Calculated properties

| crystal | case | theory | distance from P to its nearest bonded N neighbour [Å] | longest P–N bond [Å] | adsorbate–surface P–Cu bond length [Å] | height along the surface normal, measured from the adsorbate-free slab's topmost heavy atom [Å] |
|---|---|---|---|---|---|---|
| adsorbate-free Cu(111) | P atom (bonded to 3 N, and to Cu of the surface) of intact adsorbed P(NMe2)3, adsorption density 1.14 nm⁻² | r2SCAN+rVV10 | 1.68 | 1.71 | 2.30 | 2.6 |